DFT results

Hf$_{0.5}$Zr$_{0.5}$O$_2$ in the tetragonal P42/nmc structure with Ca replacing 9.38% of the cations, charge-balanced by vacancies on 4.69% of the O sites, zero stress, one Zr$_{15}$Hf$_{14}$Ca$_3$O$_{61}$ special quasirandom structure (SQS)
functional: HSE06 on r2SCAN+rVV10 geometries
remark: not checked against measurements; a more distorted form of the stress-free polar phase is lower; the tetragonal cell is distorted, and is tetragonal only on average; nearer to cubic than to tetragonal
ΔE$_{HOMO}$ relative to the polar Pca2_1 phase, aligned at the anions: -0.13 eV
conduction band edge relative to that of the polar Pca21 phase, with levels aligned at the anions: 0.01 eV

one Ag atom on suspended single-layer 1H-MoS$_2$ with a vacancy cluster of one Mo plus its six nearest-neighbour S atoms, initial adsorption site, periodic layer of 74 atoms per supercell
functional: HSE06+rVV10 on r2SCAN+rVV10 geometries
E$_{HOMO}$ vs. vacuum level on the side with the atom: -6.11 eV
absolute LUMO level on the vacuum scale, atom side: -5.53 eV

gaseous InEt2, name: diethylindium
functional: binary-encounter-Bethe (BEB) theory on Hartree-Fock orbitals with an ωB97M-V threshold
remark: not checked against measurements
total electron-impact ionization cross section at the peak: 16.0 Å²
incident electron energy at maximum ionization cross section: 71 eV

B at the Σ11 [1$\bar{1}$0] symmetric tilt grain boundary with (113) boundary plane in fcc Ir, interstitially segregated, 1.17 solute atoms per square nanometre
functional: LAK + Landauer transport
remark: the same calculation in r2SCAN missed its lab check on pure metals' clean boundaries; may not be converged
solute-induced increase in specific grain boundary resistance: -0.001 fΩ m²
RA: 0.298 fΩ m²
R̄: 37.4 %
Landauer conductance per unit area: 1.255 ×10¹⁵ S/m²

O-site F dopant in amorphous InGaZnO (In/Ga/Zn = 2/1/1)
functional: HSE06
remark: a learned potential made the glass; not checked against measurements; some sites trap no further electrons; some of its traps are shallow in r2SCAN, and may ionise in a larger cell
standard deviation of the (+1/-1) charge transition level over sites: 0.36 eV

Lu,Nb co-doped antipolar orthorhombic Pbca ZrO$_2$ with 3.12% Lu and 3.12% Nb on the cation sites, zero stress, one Zr$_{30}$LuNbO$_{64}$ special quasirandom structure (SQS)
functional: r2SCAN+rVV10
remark: not checked against measurements
minimum pseudocubic lattice parameter: 5.032 Å
length of the middle pseudocubic axis: 5.084 Å
largest pseudocubic lattice parameter: 5.259 Å

one Li atom on suspended single-layer 1H-MoSe$_2$ with a vacancy cluster of one Mo plus its six nearest-neighbour Se atoms, initial adsorption site, periodic layer of 74 atoms per supercell
functional: HSE06+rVV10 on r2SCAN+rVV10 geometries
E$_{HOMO}$ vs. vacuum level on the side with the atom: -5.62 eV
absolute LUMO level on the vacuum scale, atom side: -5.16 eV

interfacial Ga at coincident Cu(111)/Ru(0001), 1 solute per 0.72 nm², 13:12 surface unit cell match, twist angle 16.1°, Ru strain -2.7% and -2.7%
functional: r²SCAN
remark: this method missed its lab check; an idealized interface, with no sites tried inside the Ru; the conductor would break within itself first
Rice-Wang strengthening energy per solute atom (positive = strengthening, negative = embrittling), solute remaining on the Cu surface: -0.17 eV
Δ(2γ_int), solute on the Cu fracture surface: -0.04 J/m^2

hexagonal Ti (P6$_3$/mmc), P randomly substituted for Ti, c = 6.2/100 per lattice site, no phonons, direction-averaged
functional: r2SCAN + Kubo-Greenwood on PBEsol geometries
remark: not checked against measurements; many defects may have changed form on relaxing; a cell changed shape, which a film might not allow
ρ$_{res}$: 161 μΩ cm
concentration-normalised residual resistivity of the defects: 26 μΩ cm per % of sites

bulk AlF$_3$ crystal (R-3c), etch reaction AlF3(s) + 2 H(Me2amd)(g) → AlF(Me2amd)2(g) + 2 HF(g) (Me2amd = N,N'-dimethylacetamidinate)
functional: ωB97M-V//r2SCAN+rVV10
remark: only r2SCAN+rVV10 has a lab check's verdict
ΔE$_{overall}$ per atom removed: 3.47 eV

the reaction CH3C(C)CHC(CH)CH3* + O* → CH3C(C)CHC(C)CH3* + OH* on Ru(0001)
functional: harmonic transition-state theory on rev-vdW-DF2
remark: this method missed its lab check on barriers
200 °C forward rate constant per site at unit coverages, log10(k/s⁻¹): -0.4
300 °C forward rate constant per site at unit coverages, log10(k/s⁻¹): 2.0
400 °C forward rate constant per site at unit coverages, log10(k/s⁻¹): 3.8
log10 of the site-normalized backward rate constant in s⁻¹ at unit coverages, 300 °C: 4.3

an O vacancy in amorphous In-Ga oxide (In:Ga = 1:5), 180-atom sample no. 5
functional: HSE06 (relaxed in HSE06)
remark: a learned potential made the glass; not checked against measurements; the RPA puts such levels lower in energy; corrected for the glass's own relaxation
+2/0 transition level depth below the conduction band edge, from the global-minimum site of each charge state: 0.25 eV

α-cristobalite SiO$_2$(101) with single silanols (one OH per surface Si) at 4.9 per nm², reaction O-Mo(NtBu)2(NMe2)* + NH3 → O-Mo(NtBu)2(NH2)* + HNMe2 (co-reactant's ligand exchange; following O-H* + Mo(NtBu)2(NMe2)2 → O-Mo(NtBu)2(NMe2)* + HNMe2; the grafted Mo is bonded to one O of the surface), cell cross-section 1.63 nm² parallel to the surface
functional: RPBE//r2SCAN+rVV10
remark: r2SCAN+rVV10 missed its lab check on barriers; a higher saddle may lie on the way; a lower path may exist
E$_a$ from the adsorbed state: 1.63 eV
transition-state energy relative to the separated reactants: 1.32 eV
reverse activation energy from the adsorbed products: 0.64 eV

gas-phase reaction AsH2(iBu) → AsH + isobutane
functional: r2SCAN-D4//PBE0-D3(BJ)
remark: not checked against measurements; the products need a change of spin
H$_{TS}$ − H$_{reactants}$ at 298 K, single step: 194.4 kJ mol⁻¹

Ce-substituted Pca2₁ ZrO$_2$, 18.8% of cation sites, stress-free, one Zr$_{26}$Ce$_6$O$_{64}$ SQS, monodomain, 1 = long axis, 3 = polarization direction with fluorite as the nonpolar reference
functional: LDA
remark: not checked against measurements
elastic tensor component C$_{44}$: 74 GPa
elastic tensor component C$_{55}$: 71 GPa
elastic tensor component C$_{66}$: 100 GPa

cyclo[C(CH$_2$CH$_3$)CH$_2$CH$_2$CHCHCH]* → cyclo[C(CH$_2$CH$_3$)CH$_2$CHCHCHCH]* + H* on Mo(321)
functional: r2SCAN+rVV10//rev-vdW-DF2
remark: the same calculation in rev-vdW-DF2 missed its lab check
E$_{TS}$ − E$_{IS}$, with the adsorbed reactant as initial state: 0.47 eV
saddle-point energy with respect to the gaseous reactant: -2.93 eV